Simulation summary

NbRhAu (space group I4mm), (110) surface, 4.7 Å film / r2SCAN / surface energy γ: 1.58 J/m2
NiRh3 (110) surface (space group Pmmm), 4.3 Å thin film / PBEsol / surface energy γ: 2.33 J/m2
CuInY4 (010) surface (space group P2_1/m), 10.4 Å thin film / r2SCAN / surface energy γ: 1.18 J/m2
Br2Cl4Cs2Hf (100) surface (space group C2/m), 19.1 Å thin film / r2SCAN / surface energy γ: 0.12 J/m2